adsorbed CCHCHC on N/Ti-terminated TiN(100) by RPBE//rev-vdW-DF2 (remark: the same calculation in rev-vdW-DF2 missed its lab check) → formation energy (reference species: CH4(g), H2(g)) 8.37 eV
low-density amorphous InGaZnO4 (5.24 g/cm³), In atom (neighbours O at 2.14, 2.15, 2.20, 2.20, 2.35 and 2.59 Å; nearest metal Ga at 3.00 Å; 5.25 Å from the defect) at an O vacancy (charge +1; the missing O was bonded to 2 Ga and 1 Zn; nearest metals Ga at 1.7 Å, Ga at 1.8 Å, Zn at 3.3 Å, Ga at 3.9 Å and In at 3.9 Å) by HSE06 on r²SCAN geometries (remark: not checked against measurements; a learned potential made the glass; this method's Ga and In couplings were 30 to 70% too small in two measured radicals; the isotropic part lacks core polarization; this form is never the stable one in HSE06) → isotropic hyperfine parameter a for In-115 34.9 MHz, principal hyperfine parameter Aii of ¹¹⁵In (smallest in magnitude) 33.4 MHz, ¹¹⁵In A-tensor principal value (middle by absolute value) 33.6 MHz, ¹¹⁵In A-tensor principal value (largest by absolute value) 37.8 MHz
Cr diffusion along the Σ5 (310)[001] symmetric tilt grain boundary in fcc Au by DFT-r2SCAN (remark: this method missed its lab check; may depend on the cell's width; metastable, as the host can rebuild around the defect) → change in diffusion activation energy from bulk to boundary (direction of lowest activation energy) -0.38 eV, activation energy of the triple product sδD_gb minus that of bulk diffusion (easiest direction) -0.39 eV
clean GaSb (110) facet, reaction P (adatom) + Sb (top layer) → P (top layer) + Sb (adatom) (an adatom's exchange into the top layer), 1.58 nm² cell by r²SCAN+rVV10 (remark: not checked against measurements) → ΔE_rxn -0.19 eV
bare W(110) slab, reaction MoF6 → MoF5* + F* at a full inhibitor layer of pyridine (bound by pyridine → C5H4N* + ½ H2; 4.7 per nm²), less one molecule per cell,, 1.48 nm² cell, gas at 10 Pa by transition-state theory on optB88-vdW//r²SCAN+rVV10 (remark: not checked against measurements; from a constrained structure, not a true saddle; the adsorbed precursor is ionized, so this holds only at about one per cell; the inhibitors move aside, over an unknown barrier; the rate leaves out the wait in a deeper state, so may be far too fast; the top may be a constrained point on the way into the layer; with estimated vibrations) → log k (base 10, k in s⁻¹) for the surface reaction from the adsorbed state at 400 °C 12.3
gas-phase reaction HfI4 → HfI3 + I by a collision-limit estimate on PBE0-D3(BJ) (remark: not checked against measurements) → log10 of the upper limit to the high-pressure-limit rate constant (s⁻¹) at 200 °C -21.4, log10 of the upper limit to the high-pressure-limit rate constant (s⁻¹) at 300 °C -14.6, log10 of the upper limit to the high-pressure-limit rate constant (s⁻¹) at 400 °C -9.8
a single Cu adatom on Mo(110) with Si in a quarter of its top layer by transition-state theory on r²SCAN+rVV10 (remark: not checked against measurements; the added element's arrangement is assumed) → adatom hop rate per path along the easy diffusion direction at 25 °C 420000 s⁻¹, adatom hop rate per path along the easy diffusion direction at 100 °C 9.9e+06 s⁻¹, adatom hop rate per path along the easy diffusion direction at 250 °C 3.6e+08 s⁻¹, adatom hop rate per path along the easy diffusion direction at 400 °C 2.7e+09 s⁻¹
monoclinic HfO2 [P21/c], Hg on Hf's site, net spin 0 μB at charge +2 and 1 μB at charge +1 by DD-r²SCAN + one-dimensional multiphonon theory with HSE06 coupling (remark: the host also self-traps holes; such values missed their lab check badly, and real capture can be far faster) → hole capture cross section by direct multiphonon emission at 300 K for the defect in charge state +1 6.7e-18 cm²